With HSE06 on r2SCAN geometries, we obtain for an O atom (bonded to 1 In, 1 Ga and 1 Zn at 1.82 to 2.12 Å) in amorphous In-Ga-Zn-O (In:Ga:Zn = 1:2:1) (defect-free, melt-quenched sample 7) (remark: such values missed their lab check; a learned potential made the glass) a ¹⁷O NMR quadrupolar coupling parameter C_Q of 4.67 MHz.
Calculations on an O atom (bonded to 3 In and 1 Ga at 1.79 to 2.59 Å) in amorphous In-Ga-Zn-O (In:Ga:Zn = 3:2:1) (defect-free, melt-quenched sample 4) with HSE06 on r2SCAN geometries (remark: such values missed their lab check; a learned potential made the glass) yield a ¹⁷O NMR quadrupolar coupling parameter C_Q of -3.32 MHz.